Computed values

Calculations on a sheet of MoSSe [Pm] (1 layer) with PBE0@PBE (remark: doubtful) yield an ionization energy of 6.54 eV.
With PBEsol, we obtain for the (11-20) surface of Al2NP [P3m1] (6.9 Å film) an electron affinity of 3.82 eV.
With PBE+D3(BJ), we obtain for a sheet of WMoTe4 [Pmn21] (2 layers) a density of states within about 0.2 eV of the Fermi level of 0.230 states/eV per atom.
With LDA, we obtain for the (0001) surface of Li3Al2 [No. 166] (14.1 Å film) (remark: doubtful: it includes the strain energy of another functional's geometry) a surface energy of 2.09 J/m².
With r²SCAN, we obtain for nichromite (nickel(II) chromite) a lattice constant a of 8.294 Å. Experimentally, NiCr2O4 (Fd-3m) has a = 8.319 Å (nichromite, cubic, powder X-ray diffraction).
Calculations on arsenic on the sulfur site (next to 4 Cd) in MgCd2S3 [No. 119] (1 in 15) with PBEsol0 (remark: doubtful) yield a theoretical widest gap near the Fermi level of 1.415 eV.
Calculations on the (11-20) surface of ScBC [No. 194] (7.3 Å film) with r²SCAN yield a density of states within about 0.2 eV of the Fermi level of 0.369 states/eV per atom.
Calculations on the (11-20) surface of ordered GaP0.2As0.8 [No. 160] (4.0 Å film) with r²SCAN yield an electron affinity of 3.66 eV.
With RPBE, we obtain for neutral fluorine at an interstitial site in GaAl5PAs5 [No. 6] (24-atom cell, from the pure elements) (remark: doubtful: it includes the strain energy of another functional's geometry) a formation energy of -1.83 eV.
With PBE, we obtain for the (110) surface of ordered In0.5Ga0.5 [No. 221] (12.5 Å film) (remark: doubtful) a density of states within about 0.2 eV of the Fermi level of 0.510 states/eV per atom.
Calculations on ordered Hf0.5Ti0.5C [No. 123] with PBE yield a density of states within about 0.2 eV of the Fermi level of 0.148 states/eV per atom.
With WC, we obtain for the (110) surface of Fe2PtNi [No. 47] (6.4 Å film) a work function of 5.01 eV.
Calculations on Sc2AlIn2GaN6 [No. 5] with SevenNet-l3i5 (machine-learned potential) yield a shear modulus (Hill average) of 80.17 GPa, a Young's modulus (Hill average) of 205.8 GPa, a highest zone-centre vibration of the computed cell of 605.7 cm⁻¹, an energy of mixing from Sc2AlIn3N6 and Sc2AlGa3N6 in the C2/m structure of 9.160 meV/atom, a Poisson's ratio (Hill average) of 0.284 and a longitudinal speed of sound in a polycrystal of 6.611 km/s.
With revPBE, we obtain for the (11-20) surface of Hf4CN3 [R-3m] (8.0 Å film) (remark: doubtful: it includes the strain energy of another functional's geometry) a surface energy of 2.91 J/m².
Calculations on the (11-20) surface of NaNbO3 (sodium metaniobate) [No. 161] (11.0 Å film) with HSE06@PBE yield an ionization energy of 7.66 eV.
Calculations on boron on the germanium site (site 1 of 2) in ordered Ge1.5Si1.5N4 [No. 5] (1 in 6) with PBE yield a net spin moment of the cell of 1 μB and a largest spin moment on one atom of 0.080 μB.
Calculations on a two-dimensional (2D) nanosheet of AlNbN2Br2 [No. 6] (2 layers) with HSE06 (remark: doubtful) yield an ionization energy of 6.11 eV.
Calculations on the (10-10) surface of NiZnGa2 [No. 164] (16.7 Å film) with PBEsol yield a surface energy of 1.04 J/m².
With r²SCAN, we obtain for selenium on the antimony site (site 1 of 4) in ordered Ga0.75Al0.25Sb [No. 156] (1 in 16) a lattice constant a of 4.341 Å, a lattice constant c of 14.20 Å, a mean distance from the doped site to its 4 nearest neighbours of 2.630 Å and a change in volume per atom of -0.308 %.
Calculations on InAl2N3 [No. 36] with SevenNet-0 (machine-learned potential) yield a formation energy of -0.94 eV per atom.
Calculations on a neutral selenium vacancy defect (site 3 of 3) in Pt4S3Se3Te2 [No. 6] (24-atom cell) with PBE+D3(BJ) yield a density of states within about 0.4 eV of the Fermi level of 0.284 states/eV per atom.
With LDA, we obtain for the (101) surface of Ca3Cu2O4Cl2 [I4/mmm] (11.4 Å film) a work function of 5.33 eV.
Calculations on arsenic on the germanium site (site 3 of 3) in ordered Pd2Ge0.5Si0.5 [No. 174] (1 in 6) with PBE yield a lattice constant a of 6.649 Å, a lattice constant c of 7.020 Å, a mean distance from the doped site to its 9 nearest neighbours of 2.638 Å and a change in volume per atom of 0.176 %.
With r²SCAN, we obtain for chalcopyrite copper gallium ditelluride (remark: doubtful: it includes the strain energy of another functional's geometry) a formation energy of -0.36 eV per atom. As measured, it has a formation enthalpy of -168.2 kJ/mol.